DFT results

Calculations on KTlPb₂Cl₆ (R3, no. 146) with r2SCAN+rVV10 yield a me* of 1.90 m₀.
With DFT-r2SCAN, we obtain for Cu3AsS4 (Pmn21) a me* of 0.16 m₀.
With DFT-r2SCAN, we obtain for magnesium sesquicarbide (C2/m, no. 12) a me* of 0.36 m₀.
With DFT-r2SCAN, we obtain for MnV₄S₈ (F-43m, no. 216) a me* of 2.10 m₀.